Simulation summary

| crystal | system | functional | result |
|---|---|---|---|
| intermediate in the formation of Ta(OH)3I2 and HI from Ta(OH)2I3 and H2O by vapor-phase protonolysis | spin singlet, having only the reactant's H-O and the product's Ta-O among the reacting bonds | ωB97X-D3(BJ) | length of the Ta–I bond that is cleaved in the reaction 4.32 Å; Mayer bond order of the Ta–I bond broken in the reaction 0.05; length of the H–O bond that is cleaved in the reaction 1.06 Å; Mayer bond order of the H–O bond broken in the reaction 0.70; tantalum–oxygen distance for the bond that the reaction forms 2.14 Å; bond order (Mayer) of the Ta–O bond formed on going from reactants to products 0.57 |
| reaction of TaCl3I2 with HI to form TaCl2I3 and HCl in the gas phase | - | ωB97X-D3(BJ) | length of the newly formed Ta–I bond in the first product 2.61 Å; MBO of the newly formed Ta–I bond in product 1 1.25; q_Ta (Hirshfeld, product 1) 0.42 e; r(H–Cl) for the bond formed in the second product 1.28 Å; MBO of the newly formed H–Cl bond in product 2 0.99 |